According to transition-state theory on rev-vdW-DF2//r²SCAN+rVV10 (no better than guessing on published processes), the initial uptake of (2,4-dimethylpentadienyl)(ethylcyclopentadienyl)ruthenium after the inhibitor pyridine (100 Pa; a layer with a one-molecule gap in each cell wherever it stays) on uncovered TiN(100) compared with amorphous SiO2 having an OH density of 4.1 nm⁻² (partial pressure of the precursor: 10 Pa) (remark: this method missed its lab check on sticking probabilities; first steps on ideal surfaces, not a film's selectivity; one patch of a glass that a learned potential made; the limits are for a further step that takes 1 s or no time; the slab has a lower form; this approach missed its lab check on selectivity; uptake on SiO2 is rough; uptake on TiN(100) may be too low) has a lower limit of log10 of the uptake rate on TiN(100) over that on SiO2 (150 °C) of -74.8 and a upper limit of log10 of the uptake rate on TiN(100) over that on SiO2 (150 °C) of -65.4.